{"formula": "Si(001)-(2×1)-H surface", "case": "reaction Si3H8(g) + H* → Si2H5* + SiH4(g) (exchange with a surface group; the molecule's Si atom gives one of its own H atoms to the leaving group, and takes the surface's) at a surface Si atom, 2.36 nm² surface cell", "xc": "transition-state theory on HSE06-D3(BJ)//r2SCAN+rVV10", "remark": "not checked against measurements", "log10 of the rate constant in s⁻¹ from the adsorbed state at 800 °C": 5.4, "log10 of the rate constant in s⁻¹ from the adsorbed state at 1000 °C": 6.5}
{"formula": "α-cristobalite SiO2(101) with 4.9 single Si-OH groups per nm²", "case": "reaction Hf-O-H* + SiH3(NiPr2) → Hf-O-SiH3* + HNiPr2 (next cycle's ligand exchange; following O-H* + HfCl4 → O-HfCl3* + HCl and then O-HfCl3* + H2O → O-HfCl2(OH)* + HCl and then O-HfCl2(OH)* + H2O → O-HfCl(OH)2* + HCl and then O-HfCl(OH)2* + H2O → O-Hf(OH)3* + HCl; the grafted Hf is bonded to one O and one OH of the surface), 1.63 nm² surface cell", "xc": "transition-state theory on HSE06-D3(BJ)//r2SCAN+rVV10", "remark": "r2SCAN+rVV10 missed its lab check on barriers", "log10 of the rate constant in s⁻¹ from the adsorbed state at 100 °C": 7.6, "log10 of the rate constant in s⁻¹ from the adsorbed state at 200 °C": 8.6, "log10 of the rate constant in s⁻¹ from the adsorbed state at 300 °C": 9.1, "log10 of the rate constant in s⁻¹ from the adsorbed state at 400 °C": 9.5}
{"formula": "Si(001)-(2×1)-Cl surface", "case": "reaction GeH2(g) + Cl* → GeH2Cl* (insertion in a surface bond) at a surface Ge atom next to Ge, 2.36 nm² surface cell", "xc": "transition-state theory on ωB97M-V//r2SCAN+rVV10", "remark": "not checked against measurements; a barrierless path may exist", "log10 of the rate constant in s⁻¹ from the adsorbed state at 800 °C": 11.8, "log10 of the rate constant in s⁻¹ from the adsorbed state at 1000 °C": 11.9}